Simulation summary

compound; symmetry; functional; remark; E_f [eV atom⁻¹]
rhombohedral RbScS2; R3m; PET-OMAD-S (machine-learned potential); -; -1.8
tetragonal Mn2FeIr2CoGa2; P-4m2; HSE; doubtful: the cell's symmetry or starting geometry may have kept it from a lower structure; -0.4